Simulation summary

Q: What does LDA give for ZnCo$_{2}$In (#123)?
A: The heat of formation is 0.0 eV atom⁻¹.

Q: What does r²SCAN give for Sr2AuP (R3m)?
A: The heat of formation is -1.0 eV atom⁻¹.

Task: estimate the rev-vdW-DF2 result for PdCu$_{2}$Al$_{3}$ (#123).
Answer: heat of formation -0.4 eV atom⁻¹

Q: What does GGA-PBEsol give for Ba4BiSb3O10 (P1)?
A: The heat of formation is -2.1 eV atom⁻¹.

Q: What does GGA-PBEsol give for Sc$_{4}$HfNbCo$_{6}$ (#139)?
A: The heat of formation is -0.3 eV atom⁻¹.

Q: What does MS1 give for PbSi5C4Ge2 (P3m1)?
A: The heat of formation is 0.5 eV atom⁻¹.

Q: What does RPA@r²SCAN give for ZrVNbN$_{3}$ (#156)?
A: The heat of formation is -1.3 eV atom⁻¹.

Task: estimate the HSE result for Zr$_{6}$GaAl (#187) (remark: doubtful: it includes the strain energy of another functional's geometry).
Answer: heat of formation -0.3 eV atom⁻¹

Q: What does GGA-PBEsol give for TaW$_{5}$Nb$_{2}$ (#139)?
A: The heat of formation is -0.1 eV atom⁻¹.

Q: What does optB86b-vdW give for BSi$_{2}$As (#122) (remark: doubtful: it includes the strain energy of another functional's geometry)?
A: The heat of formation is -0.1 eV atom⁻¹.

Task: estimate the rVV10 result for NbSnSSe3 (P3m1).
Answer: heat of formation -0.5 eV atom⁻¹

Q: What does r²SCAN+D3(BJ)-ATM give for LuInV$_{2}$O$_{8}$ (#82)?
A: The heat of formation is -2.8 eV atom⁻¹.

Q: What does HSE06+D3(BJ) give for Sb$_{2}$BiPTe$_{2}$Se$_{4}$ (#8) (remark: doubtful: it includes the strain energy of another functional's geometry)?
A: The heat of formation is -0.1 eV atom⁻¹.

Task: estimate the GGA-PBEsol result for Mo$_{2}$VSi$_{3}$ (#38).
Answer: heat of formation -0.3 eV atom⁻¹

Task: estimate the LDA result for V$_{2}$CSn (#166).
Answer: heat of formation -0.4 eV atom⁻¹

Q: What does HSE give for Ag$_{2}$CdSnSeS$_{3}$ (#6)?
A: The heat of formation is -0.4 eV atom⁻¹.

Q: What does r²SCAN give for HfTa$_{5}$Sn$_{2}$ (#115)?
A: The heat of formation is -0.1 eV atom⁻¹.

Task: estimate the LDA result for Nb$_{3}$Rh (#225).
Answer: heat of formation -0.2 eV atom⁻¹

Task: estimate the HSE result for Nb$_{4}$TiMo (#164).
Answer: heat of formation 0.0 eV atom⁻¹

Q: What does TM give for Ag$_{4}$In (#12) (remark: doubtful: it includes the strain energy of another functional's geometry)?
A: The heat of formation is -0.1 eV atom⁻¹.

Q: What does SevenNet-0 (machine-learned potential) give for RbTlCuAuI$_{4}$ (#5)?
A: The heat of formation is -0.7 eV atom⁻¹.

Q: What does r²SCAN+SOC give for Zn3IrSn8 (Pm-3m)?
A: The heat of formation is 0.1 eV atom⁻¹.

Task: estimate the r²SCAN result for Cu$_{2}$Lu$_{2}$STe$_{3}$ (#5).
Answer: heat of formation -1.0 eV atom⁻¹

Task: estimate the r²SCAN result for Ti$_{4}$GeSi$_{7}$ (#99).
Answer: heat of formation -0.3 eV atom⁻¹

Task: estimate the HSE result for Hf$_{3}$Si$_{4}$C$_{7}$ (#160).
Answer: heat of formation -0.1 eV atom⁻¹

Task: estimate the GGA-PBEsol result for ReFePd (#156) (remark: not the ground state; doubtful).
Answer: heat of formation 0.1 eV atom⁻¹

Q: What does HSE give for Sc$_{3}$TiN$_{4}$ (#65)?
A: The heat of formation is -2.0 eV atom⁻¹.

Q: What does GGA-PBEsol give for SrNi$_{2}$Sb$_{2}$ (#164)?
A: The heat of formation is -0.4 eV atom⁻¹.

Q: What does RPA@r²SCAN give for rock-salt SiTe?
A: The heat of formation is 0.3 eV atom⁻¹.

Task: estimate the rSCAN result for In$_{2}$Al$_{2}$Sb$_{3}$As (#115) (remark: doubtful: it includes the strain energy of another functional's geometry).
Answer: heat of formation -0.3 eV atom⁻¹

Q: What does optB88-vdW give for tetragonal scheelite LuNbO$_{4}$ (remark: doubtful: it includes the strain energy of another functional's geometry)?
A: The heat of formation is -3.5 eV atom⁻¹.

Task: estimate the r²SCAN+D4 result for Al$_{6}$PAs$_{5}$ (#21) (remark: doubtful: it includes the strain energy of another functional's geometry).
Answer: heat of formation -0.6 eV atom⁻¹